r2SCAN run on VN (P-6m2), dissolved Zn, rich limits set by the pure elements or spontaneous vacancies, ignoring other compounds (remark: this method missed its lab check; a structure wasn't relaxed in its final electronic state; this route is in doubt) finished: equilibrium activation energy for diffusion by the V vacancy mechanism, relative to its most stable site (V-rich limit) = 6.66 eV, equilibrium E_a for N-vacancy-assisted diffusion from the ground-state site, V-rich = 5.78 eV, equilibrium E_a for V-vacancy-assisted diffusion from the ground-state site, N-rich = 3.95 eV, equilibrium activation energy for diffusion by the N vacancy mechanism, relative to its most stable site (N-rich limit) = 13.90 eV
r2SCAN run on trigonal V₂N (P3̄1m), Ge solute, rich limits from the elemental reference phases or the onset of spontaneous vacancy formation, neglecting secondary compound phases (remark: this method missed its lab check; this route is in doubt) finished: equilibrium activation energy for diffusion by the V vacancy mechanism, relative to its most stable site (V-rich limit) = 5.52 eV, equilibrium E_a for V-vacancy-assisted diffusion from the ground-state site, N-rich = 3.27 eV